First-principles data

Task: estimate the LAK on r2SCAN geometries result for an O atom (bonded to 1 In and 2 Ga; to 1 In and 3 Ga without the defect; 3.32 Å from the defect) at an O vacancy (charge +2; the missing O was bonded to 2 Ga and 1 Zn; nearest metals Ga at 1.8 Å, Zn at 2.0 Å, Ga at 2.1 Å, Ga at 3.3 Å and Ga at 3.7 Å) in InGaZnO4 in a low-density amorphous state at 5.53 g/cm³ (remark: such values missed their lab check; a learned potential made the glass).
Answer: quadrupole coupling C_Q of ¹⁷O 5.25 MHz

Task: estimate the B2GP-PLYP-D3(BJ)//ωB97X-D3(BJ) result for the gas-phase DEA reaction CrOF4 + e⁻ → CrOF3⁻ + F (remark: not checked against measurements).
Answer: thermochemical threshold energy at 0 K -0.80 eV

Q: What does HSE06 on r2SCAN+rVV10 geometries give for wurtzite Al0.67Sc0.33N with Be on 4.17% of the cation sites and O on 4.17% of the anion sites (stress-free, one quasi-random Al30Sc16Be2N46O2 cell, lowest unconstrained path found for polarization reversal in 48 formula units) (remark: not checked against measurements)?
A: The switching barrier is 53.1 meV per formula unit.

Q: What does ωB97M-V//ωB97X-D3(BJ) give for the dissociative (e,2e) reaction of gas-phase InCl2(PH3) leading to neutral InCl(PH3) and the Cl⁺ ion (remark: not checked against measurements)?
A: The thermochemical threshold energy at 0 K is 15.12 eV.

Task: estimate the PBEsol result for ZrO2:Gd (18.8 cat%) in the monoclinic P21/c phase with compensating V_O on 4.69% of sites (no applied stress, one SQS realization with cell contents Zr26Gd6O61).
Answer: mean static permittivity (at fixed strain) 19.9, lowest principal static permittivity (at fixed strain) 17.6, middle principal static permittivity (at fixed strain) 20.5 and highest principal static permittivity (at fixed strain) 21.8

Q: What does ωB97M-V/SMD//B3LYP-D4 give for aqueous-phase Si(OH)3-Cl (before the bond indicated by the dash is attacked)?
A: The Si-Cl Wiberg bond order (bond to the leaving group) is 0.83, the intrinsic atomic orbital charge on the central Si is 1.81 e, the intrinsic atomic orbital charge on the leaving Cl is -0.39 e, the HOMO energy is -11.477 eV and the LUMO energy (may be a diffuse state) is 0.549 eV.

Q: What does HSE06 give for near-interface V_O, monoclinic HfO2(001) on amorphous SiO2 (a-SiO2 side, 6.2 Å from interface 1, site with 2 Si nearest neighbors) (remark: one site in one model; includes a wider rearrangement of the stack; not converged with the cell's size; this method missed its lab check)?
A: The effective correlation energy U (charge +1) is -5.17 eV.

Q: What does optB86b-vdW give for one layer of MoS2 placed on one layer of In2Se3 in its polar α phase (√7×√7 on 2×2 cells, rotated by 19°, the polar layer strained to fit, as the polar layer's dipole switches from away from MoS2 to toward it) (remark: not checked against measurements)?
A: The change in energy is 1.15 meV/Å², the change in the electrostatic potential step (vacuum above minus below) is 2.078 V, the change in the conduction band offset (MoS2's edge minus the polar layer's) is -0.981 eV and the change in the mean electrostatic potential at MoS2's atoms relative to the polar layer's is 0.984 V.

Task: estimate the CCSD(T)//ωB97X-D3(BJ) result for the gas-phase dissociative electron attachment e⁻ + MgMe(OH) → MgMe + OH⁻ (remark: not checked against measurements).
Answer: thermochemical threshold energy at 0 K 3.06 eV

Task: estimate the LAK on r2SCAN geometries result for an O atom (bonded to 2 In and 1 Zn; 2.39 Å from the defect) at interstitial H (charge -1; as a hydroxyl; nearest metals Zn at 2.4 Å, Zn at 2.6 Å, Zn at 2.7 Å, Zn at 2.7 Å and Zn at 2.9 Å) in amorphous InZnO_x (In/Zn = 1/1) (remark: such values missed their lab check; a learned potential made the glass; it may ionize in a larger cell; metals trap two of the electrons, and in HSE06 such forms are almost never as stable as charge +1; includes a lasting rearrangement of the glass).
Answer: quadrupole coupling C_Q of ¹⁷O 4.89 MHz

Task: estimate the r2SCAN-D4//ωB97X-D3(BJ) result for the gas-phase ion-pair formation e⁻ + NbOBr2 → NbOBr⁺ + Br⁻ + e⁻ (remark: not checked against measurements).
Answer: thermochemical threshold energy at 0 K 8.73 eV

Q: What does ωB97X-D3(BJ) give for gaseous PbMe4 (name: tetramethyllead)?
A: The zero-point energy is 3.918 eV.